Cl at the Σ13 (431) symmetric tilt boundary with a [-111] tilt axis in bcc molybdenum, boundary loaded with 0.99 solute atoms per nm²
functional: RPBE
remark: the same calculation in r2SCAN missed its lab check
solute segregation energy from its most stable site in bulk Mo to the most favourable segregation site (negative for exothermic segregation): -1.40 eV